First-principles data

HSE12 predicts that the lithium titanium carbide LiTi2C [R3m] has a volume of 15.0 Å³ per atom.

DFT (PBEsol) gives As2Ba3Br3PSr3 [Cm] (+2.4% (010) biaxial strain) (remark: doubtful) a static permittivity of 15.3.

r2SCAN+SOC predicts that K3SSc3Se2Te3 [Cm] (+1.6% [100] uniaxial strain) has a volume of 28.9 Å³ per atom.

r2SCAN meta-GGA gives CaWO4 [P2/c] (-1.6% biaxial strain in the (100) plane) a lowest optical phonon at the zone centre (negative if imaginary) of 86.80 cm⁻¹, a mean electronic relative permittivity of 3.949 and a long-wavelength refractive index (mean over directions) of 1.987. In the lab, unstrained CaWO4 (I41/a) shows a refractive index of 1.92 (at 430 nm). In the lab, unstrained CaWO4 (scheelite, I41/a) shows an electronic permittivity of 3.75 (along c).

DFT (PBEsol) predicts that cadmium cyanamide [R-3m] has a static permittivity of 12.2.

DFT (PBEsol) predicts that Cd2Mg2Se5TeZn2 [Pm] has an energy of formation of -0.72 eV per atom.

HSE06 hybrid DFT gives HgMg3S2Se2 [R3m] (in the Cd3HgS2Se2 lattice) a calculated smallest direct gap of 1.916 eV.

HSE12s predicts that the strontium yttrium zinc silicide SrYZn2Si2 [P-3m1] has a density of states within about 0.2 eV of the Fermi level of 0.378 states/eV per atom.

SevenNet-l3i5 (machine-learned potential) predicts that the zinc indium nitride Zn2InN [R-3m] (remark: without LO-TO splitting) has a top optical phonon of 300 cm⁻¹.

DFT (PBEsol) gives In7P2As3Sb2 [R3m] a lowest optical phonon at the zone centre (negative if imaginary) of 22.23 cm⁻¹, a mean lattice thermal conductivity at 300 K of 7.656 W/(m K), a lattice thermal conductivity across the c axis at 300 K of 8.359 W/(m K), a lattice thermal conductivity along the c axis at 300 K of 6.249 W/(m K) and a mean lattice thermal conductivity at 300 K with a single isotope of each element of 7.676 W/(m K).

PET-OMat-S (machine-learned potential) predicts that AcAg2BS4 [I222] has a shear modulus (Hill average) of 25.35 GPa, a Young's modulus (Hill average) of 67.65 GPa, a Poisson's ratio (Hill average) of 0.334, a longitudinal speed of sound in a polycrystal of 4.136 km/s, a transverse speed of sound in a polycrystal of 2.064 km/s and an elastic Debye temperature of 252.8 K.

MACE-MPA-0 (machine-learned potential) predicts that Cd3S2Te4Zn3 [P3m1] has a lowest optical phonon at the zone centre (negative if imaginary) of 20.51 cm⁻¹.